At the PET-OMat-S (machine-learned potential) level, a neutral Ag vacancy in Ag3VSe4 (P-43m) (32-atom cell, from the pure elements) shows a defect formation energy of 0.5 eV.
According to hybrid DFT (HSE06), In substituting for Al in a sheet of MgAl2Se4 (1 in 8) (remark: doubtful: it includes the strain energy of another functional's geometry) has a substitutional energy of 0.9 eV.
According to DFT (r2SCAN), Ag4 Al3 Ga1 Se8 (P1) has a CBM effective mass of 0.15 m_0.
At the rev-vdW-DF2 level, Pd2 S1 Se3 (P-3m1) (remark: doubtful: it includes the strain energy of another functional's geometry) shows a mixing enthalpy with respect to P-3m1 PdSe2 and P-3m1 PdS2 of 2.600 meV atom⁻¹.
At the hybrid DFT (HSE06) level, MgScRhPt (F-43m) shows a calculated energy band gap of 0.0 eV.
According to DFT (PBEsol), the (1 0 0) facet of C2 Nb1 Ta1 (P4/nmm) (7.9 Å film) has an E_surf of 3.6 J m-2.
According to MACE-MPA-0 (machine-learned potential), Co4 Cu2 Ni1 (R3m) has a lowest Γ-point phonon frequency excluding acoustic modes (imaginary reported as negative) of 61.11 cm⁻¹.
At the HSEsol level, the (10-10) facet of Co2 Fe2 Ni1 Pt1 (P-3m1) (10.5 Å film) shows an electronic density of states near the Fermi level (within about 0.2 eV) of 0.166 states/eV per atom, an electron spin polarization in an energy window around EF of 27.25 % and a max. atomic spin moment ms of 3.416 Bohr magnetons.
At the OFR2 level, the neutral Pd vacancy (V_Pd) (next to 8 Pd and 4 Pt) in Pd3 Pt2 (I4/mmm) (25-atom cell, Pd-rich) (remark: doubtful: it includes the strain energy of another functional's geometry) shows a defect formation energy of 1.3 eV.
According to DFT (PBEsol), P4 Ti1 (Cmmm) has a unit-cell parameter a of 5.013 Å, a lattice parameter b of 10.14 Å, a cell length c of 3.083 Å, a crystallographic density Dx of 3.641 g/cm3, a mean NN distance of 2.273 Å and an average distance from P to its 2 nearest neighbors of 2.213 Å.
At the DFT (PBEsol) level, Al2 Co1 Ni2 Pt1 (P4mm) shows a heat of formation of -0.4 eV/atom.
According to hybrid DFT (HSE06), a substitutional Re impurity at the Ti site (Re_Ti) in titanium disilicide (P3_212) (1 in 9) has an electronic density of states near the Fermi level (within about 0.4 eV) of 0.254 states/eV per atom.
At the hybrid DFT (HSE06) level, the (11-20) surface of MgZnIn (P-6m2) (6.9 Å film) shows a calculated energy band gap of 0.0 eV.
At the DFT (r2SCAN) level, the (100) surface of Zn3Se2Te (I-4m2) (6.1 Å film) shows a conduction band minimum below the vacuum level of 3.5 eV.
According to hybrid DFT (HSE06), Ir1 Sb2 Zr6 (P-62m) (remark: doubtful: it includes the strain energy of another functional's geometry) has a heat of formation of -0.8 eV/atom.
According to DFT (r2SCAN), Ca4RhAg3 (R-3m) has a unit-cell parameter a of 5.115 Å and a cell length c of 24.95 Å.
According to DFT (r2SCAN), the (10-10) facet of In1 La6 Sn2 (P-62m) (22.6 Å film) has an electronic density of states near the Fermi level (within about 0.2 eV) of 1.312 states/eV per atom.
At the DFT (PBEsol) level, Ni4Al (Imma) shows a net magnetization of 0.1 μ_B/atom.
According to N12, a substitutional Zn impurity at the Sn site (Zn_Sn) in pyrite-type tin dioxide (Pa-3) (1 in 16) has a substitutional energy of 4.8 eV.
According to DFT (PBEsol), a substitutional Br impurity at the Cl site (Br_Cl) in a sheet of Cl2 Co1 O8 (1 in 6) has a calculated HOMO-LUMO gap of 0.436 eV.
At the r²SCAN+SOC level, the neutral Zn vacancy (V_Zn) in Mg1 Pd2 Zn1 (I4/mmm) (32-atom cell, from the pure elements) shows a defect formation energy of 1.9 eV.
At the DFT (r2SCAN) level, the neutral Pd vacancy (V_Pd) in Bi1 Pd1 Ti6 (Pm-3) (32-atom cell) shows an electronic density of states near the Fermi level (within about 0.4 eV) of 1.146 states/eV per atom.
At the DFT (PBEsol) level, a (111) thin film of Rh3 Ti1 (about 13 Å thick, with Zn for the outermost Rh) shows a work function Φ of 4.7 eV.
According to DFT (PBEsol), the (1 1 0) facet of Cr3 Rh7 (C2/m) (14.4 Å film) (remark: not the ground state) has a work function Φ of 4.8 eV.
According to hybrid DFT (HSE06), a neutral Rh interstitial in Zr2TiRh3 (Immm) (36-atom cell) has an electronic density of states near the Fermi level (within about 0.4 eV) of 0.408 states/eV per atom.
According to hybrid DFT (HSE06), the (101) surface of Sc5AuCu4 (P4/mmm) (12.7 Å film) has a calculated energy band gap of 0.0 eV.
At the DFT (r2SCAN) level, Ni substituting for Ru in Ru2CoAl3 (P-3m1) (1 in 12) shows a substitutional energy of -0.3 eV.
At the DFT (PBEsol) level, Ni2 Pd1 Pt2 Ru1 (I-4m2) shows a heat of formation of 0.0 eV/atom.
According to OFR2, Pb substituting for Al (14-fold site) in PtNi2Al3 (P4/mmm) (1 in 12) has an electronic density of states near the Fermi level (within about 0.4 eV) of 0.400 states/eV per atom.
According to DFT (PBEsol), Ag2 As6 Si1 Sn3 (P1) has a bulk modulus of 59 GPa.
According to DFT (PBEsol), Bi3 Hf4 Sb5 (Fmm2) has an average volume per atom of 25 Å³ per atom.
According to DFT (PBEsol), As substituting for Si (site 2 of 2) in Pd2Si (P31m) (1 in 9) has a substitutional energy of 0.8 eV.